First-principles data

Formula  System  Method  Remark  Segregation energy of the most favorable segregation site, with respect to an interstitial site in bulk CuAl2 (negative for binding) [eV]
interstitial N at the Σ5 (310)[001] symmetric tilt grain boundary in θ-CuAl2  one solute atom per 0.91 nm²  RPBE  not checked against measurements  -0.17